First-principles data

Si diffusion along the coincidence interface between Mo (110) and the Ta-terminated (0001) face of WC-type TaN, matched at 15:14 surface cells, rotated by 0.4°, TaN strained by 1.4% and -0.7%
functional: DFT (PBEsol)
remark: the same calculation in r2SCAN missed its lab check; an idealized interface
relative stability of substitutional Si (energy above the lowest-energy Si state there): 0.00 eV
excess energy of the Si_Mo–V_Mo defect complex over the most favorable Si state there: 2.69 eV
relative energy of the Si interstitial or interstitialcy, referenced to the most stable Si state there: 3.07 eV